Simulation summary

Within r2SCAN+rVV10, hexagonal LaAuSn (space group P6<sub>3</sub>/mmc, No. 194) is found to have a near-Fermi-level density of states (DOS, window half-width ≈ 0.2 eV) of 0.423 states/eV per atom.